Calculated properties

Calculations on Sr2IrNiO6(100) surface (#87) (10.9 Å thick film) with PBEsol yield a total magnetic moment per atom of 0.28 μB per atom.

Calculations on the point defect Pd_{Cu} in Cu2CdGeS3Te (#8) (1-in-8 replacement) with r2SCAN yield a substitution energy E_sub of 0.71 eV.

With PET-OMat-S (machine-learned potential), we obtain for YRhSb (#216) a formation enthalpy of -0.94 eV/atom.

Calculations on Co2WGe2 (#69) with r2SCAN yield a density of states within about 0.4 eV of the Fermi energy of 0.743 states/eV per atom, an arithmetic mean of the Voigt and Reuss shear moduli of 50.15 GPa, a VRH Young's modulus of 139.5 GPa, a VRH Poisson's ratio of 0.391, a speed of sound (longitudinal, polycrystalline) of 4.999 km/s and an aggregate shear-wave velocity VS of 2.116 km/s.

With r2SCAN, we obtain for Sc5Bi(100) surface (#65) (8.9 Å thick film) a workfunction of 3.14 eV.

With r2SCAN, we obtain for the point defect S_{Au}^{0} (site 1 of 2) in Tl2Au4S3 (#59) (36-atom simulation cell, with respect to the elemental phases) a formation energy of 1.44 eV.

Calculations on PoGa2Se4(100) surface (#87) (7.5 Å thick film) with PBEsol yield a VBM depth below vacuum of 5.52 eV.

Calculations on CsAlTe2(101) surface (#140) (13.9 Å thick film) with r2SCAN yield a surface energy of 0.24 J m-2.